WGeSi (C2/m), -1.2% biaxial strain in the (010) plane; PET-OMAD-S (machine-learned potential); total energy per atom referenced to zero strain: 5.730 meV atom⁻¹; mean in-plane normal stress in the tension-positive convention: -5.536 GPa
monoclinic Hg3Zn5Se8 (Pm, monoclinic), +2% biaxial strain in the (001) plane, other dimensions held; DFT-LDA; total energy per atom referenced to zero strain: 8.290 meV atom⁻¹; mean in-plane normal stress in the tension-positive convention: 2.651 GPa
monoclinic GeSi2N4 (P21/m, monoclinic), +1% biaxial strain in the (100) plane, other dimensions held; GFN1-xTB (tight binding); total energy per atom referenced to zero strain: 2.911 meV atom⁻¹; mean in-plane normal stress in the tension-positive convention: 3.914 GPa
monoclinic Ta5NbN6 (Cm, monoclinic), -3% uniaxial strain along [010], other dimensions held; GGA-PBE; total energy per atom referenced to zero strain: 22.57 meV atom⁻¹; applied uniaxial stress (σ > 0 for tension): -21.22 GPa